Calculations on a C atom (in CO; bonded to O, and to 2 Pt of the surface) of the adsorbed product of the step CoCp(CO)2 → Co(C5H5)(CO)* + CO* on Pt(111) (clean surface) (surface coverage 0.94 nm⁻²) with PBEsol ΔSCF on r²SCAN+rVV10 geometries (remark: not checked against measurements; not fully relaxed in its magnetic state; the product may have lower forms) yield a C 1s binding energy plus the adsorbate-free surface's work function, minus the 1s binding energy of C bonded to O and Co in gas-phase CoCp(CO)2 of -0.88 eV. Calculations on a C atom (bonded to 4 Si at 1.86 to 1.90 Å; 3.2 Å from the defect's centre; 0.7 Å into the 4H-SiC from the interface at the C face (000-1) of 4H-SiC) at Si on C's site (charge 0; 0.4 Å into the 4H-SiC from the interface at the C face (000-1) of 4H-SiC) in a stack of SiO₂/4H-SiC structure with polar interfaces with r²SCAN ΔSCF on HSE06 geometries (remark: atoms' shifts narrowly missed their lab check; one small model of the interface) yield a ΔEB(C 1s) relative to the mean EB inside the 4H-SiC without the defect of 0.08 eV. Calculations on a C atom (in C8H21N2Si; bonded to 3 H and C, and to Cu of the surface) of reacted SiH2(NHtBu)2 (split into C8H21N2Si (on Cu and O) and OH (with O from the slab, with no bond to the surface)) on bare Cu2O(111) (coverage 0.81 per nm²) with PBEsol ΔSCF on r²SCAN+rVV10 geometries (remark: not checked against measurements; another termination may be more stable; the surface is metastable, as it has a lower form; includes a rearrangement of the slab; other products may be lower) yield a core-level C 1s binding-energy shift (relative to C bonded to 3 H and C in gaseous SiH2(NHtBu)2) of -0.18 eV. Calculations on a C atom (in C2H4Al; bonded to 2 H, C and Al; one of 2 alike) of the adsorbed product of the step O-AlEt2* → O-Al(CH2CH2)* + C2H6 (earlier: AlEt3 monomer binds at O-H and loses Et as C2H6) on α-cristobalite SiO₂(101) surface with 4.9 single silanol groups per nm² (surface coverage 0.61 nm⁻²) with HSE06 ΔSCF on r²SCAN+rVV10 geometries (remark: not checked against measurements; the product may have lower forms) yield a C 1s core-level shift vs. C bonded to 2 H, C and Al in gas-phase Al(C2H5)3 of -0.94 eV. With PBEsol ΔSCF on r²SCAN+rVV10 geometries, we obtain for a C atom (bonded to 3 H and N; one of 2 alike) of intact adsorbed SiMe3(NMe2) on Cu(100) (clean surface) (surface coverage 0.99 nm⁻²) (remark: not checked against measurements) a core-level C 1s binding-energy shift (relative to C bonded to 3 H and N in gaseous SiMe3(NMe2), after adding the adsorbate-free surface's work function) of -0.86 eV. Calculations on a C atom (in C11H24N3Zr; bonded to H, 2 C and Zr; one of 5 alike) of reacted ZrCp(NMe2)3 (turned into C11H24N3Zr (with H from the slab, on O)) on amorphous Al₂O₃ surface with OH at an areal density of 7.2 nm⁻² (surface coverage 0.45 nm⁻²) with r²SCAN ΔSCF on r²SCAN+rVV10 geometries (remark: not checked against measurements; one small patch, and a learned potential made the glass; the surface is metastable, as it has a lower form; other products may be lower) yield a shift in C 1s binding energy relative to the C with H, 2 C and Zr neighbours in gaseous ZrCp(NMe2)3 of 0.53 eV, an initial-state part of the C 1s shift (relative to C bonded to H, 2 C and Zr in gaseous ZrCp(NMe2)3) of 1.06 eV and a final-state (screening) part of the C 1s shift (relative to C bonded to H, 2 C and Zr in gaseous ZrCp(NMe2)3) of -0.53 eV. Calculations on a C atom (in CHO2; bonded to H and 2 O) of the adsorbed product of the step OH* + HCOOH → O2CH* + H2O on hydroxylated hexagonal La2O3(0001), with 10.0 OH per nm² (coverage 0.83 per nm²) with r²SCAN ΔSCF on r²SCAN+rVV10 geometries (remark: not checked against measurements; one of several forms of this termination; the surface is metastable, as it has a lower form; the product may have lower forms; a little less sure, as it converged slowly) yield a C 1s XPS chemical shift with respect to C bound to H and 2 O in gas-phase HCOOH of -3.17 eV and a carbon 1s shift, final-state (screening) part, relative to C bonded to H and 2 O in gaseous HCOOH of -2.09 eV. With PBEsol ΔSCF on r²SCAN+rVV10 geometries, we obtain for a C atom (bonded to H, N and 2 C; one of 2 alike) of intact adsorbed SiH3(NiPr2) on bare Si(100), with buckled dimers (p(2×2)) (coverage 0.85 per nm²) (remark: not checked against measurements; at best metastable, as a reacted form is lower) a core-level C 1s binding-energy shift (relative to C bonded to H, N and 2 C in gaseous SiH3(NiPr2)) of -0.28 eV. Calculations on a C atom (in C9H21O3Ti; bonded to 3 H and C; one of 6 alike) of the adsorbed product of the step O-H* + Ti(OiPr)4 → O-Ti(OiPr)3* + iPrOH on hydroxylated monoclinic ZrO2(001), with 7.5 bridging OH per nm² (coverage 0.93 per nm²) with r²SCAN ΔSCF on r²SCAN+rVV10 geometries (remark: not checked against measurements; the product may have lower forms) yield a core-level C 1s binding-energy shift (relative to C bonded to 3 H and C in gaseous Ti(OiPr)4) of -0.45 eV, an initial-state part of the C 1s shift (relative to C bonded to 3 H and C in gaseous Ti(OiPr)4) of 0.53 eV and a final-state (screening) part of the C 1s shift (relative to C bonded to 3 H and C in gaseous Ti(OiPr)4) of -0.98 eV. With r²SCAN ΔSCF on r²SCAN+rVV10 geometries, we obtain for a C atom (in C4H12N, which has no bond to the surface; bonded to 2 H and 2 C; one of 2 alike) of reacted BuNH2 (turned into C4H12N (with H from the slab, with no bond to the surface)) on TiN(111) covered by 2/3 ML O + 1/3 ML OH, both on the N sites that continue the bulk lattice (surface coverage 1.08 nm⁻²) (remark: not checked against measurements; an idealized termination; other products may be lower; the hole is probably overscreened in this small cell; a charge-transfer final state, so the main line may lie higher) a core-level C 1s binding-energy shift (relative to C bonded to 2 H and 2 C in gaseous BuNH2, a mean over 2 such atoms, after adding the adsorbate-free surface's work function) of -0.36 eV and a final-state (screening) part of the C 1s shift (relative to C bonded to 2 H and 2 C in gaseous BuNH2, a mean over 2 such atoms, after adding the adsorbate-free surface's work function) of -1.35 eV. Calculations on a C atom (in C6H15O3Si; bonded to 2 H, O and C; one of 3 alike) of reacted Si(OEt)4 (split into C6H15O3Si (on Hf and O) and C2H5O (on Hf)) on fluorinated monoclinic HfO2(001), with 7.6 bridging F per nm² (coverage 0.95 per nm²) with HSE06 ΔSCF on r²SCAN+rVV10 geometries (remark: not checked against measurements; one of several forms of this termination; the surface is metastable, as it has a lower form; other products may be lower) yield a core-level C 1s binding-energy shift relative to C bonded to 2 H, O and C in gaseous Si(OEt)4 of 0.21 eV. Calculations on a C atom (bonded to 3 H and C) of intact adsorbed acetic acid on pristine In₀.₅Ga₀.₅As (110) facet (surface coverage 0.69 nm⁻²) with HSE06 ΔSCF on r²SCAN+rVV10 geometries (remark: not checked against measurements; the alloy is an ordered stand-in) yield a ΔBE(C 1s) vs. C bonded to 3 H and C in AcOH(g) of -0.82 eV. With PBEsol ΔSCF on r²SCAN+rVV10 geometries, we obtain for a C atom (in C8H12Pt; bonded to H, 2 C and Pt) of reacted Pt(MeCp)Me3 (split into C9H15Pt (on N and Si) and H (on N)) on bare β-Si3N4(0001) (coverage 0.67 per nm²) (remark: not checked against measurements; the surface is metastable, as it has a lower form; other products may be lower; less sure, as electrons probably drifted into a level that the hole pulls down) a core-level C 1s binding-energy shift (relative to C bonded to H, 2 C and Pt in gaseous Pt(MeCp)Me3, a mean over 2 such atoms) of 0.96 eV. With HSE06 ΔSCF on r²SCAN+rVV10 geometries, we obtain for a C atom (bonded to 2 F, and to O of the surface) of intact adsorbed CF2 on hydroxylated MgO(111), with 13.1 bridging OH per nm² (coverage 1.09 per nm²) (remark: not checked against measurements; at best metastable, as a reacted form is lower) a C 1s BE shift from C with 2 bonded F neighbors in CF₂ vapor of -6.87 eV. Calculations on a C atom (bonded to N and 3 C; one of 2 alike) of intact adsorbed W(NtBu)2(NMe2)2 on bare Ru(0001) (coverage 0.63 per nm²) with RPBE ΔSCF on r²SCAN+rVV10 geometries (remark: not checked against measurements; partly dissociated, with a bond stretched by over 18%; at best metastable, as a reacted form is lower) yield a core-level C 1s binding-energy shift (relative to C bonded to N and 3 C in gaseous W(NtBu)2(NMe2)2, after adding the adsorbate-free surface's work function) of -0.38 eV. With PBEsol ΔSCF on r²SCAN+rVV10 geometries, we obtain for a C atom (in C2H6N; bonded to 3 H and N; C-N 1.48 Å; one of 2 alike) of the adsorbed product of the step Hf(NMe2)3* → Hf(NMe2)2* + NMe2* (earlier: Hf(NMe2)4 dissociates at its bond to NMe2) on bare amorphous InGaZnO₄ substrate (surface coverage 0.86 nm⁻²) (remark: not checked against measurements; one small patch, and a learned potential made the glass; the product may have lower forms) a C 1s binding-energy shift relative to gas-phase Hf(NMe2)4 (C bonded to 3 H and N), averaged over 8 atoms of this kind of 0.55 eV.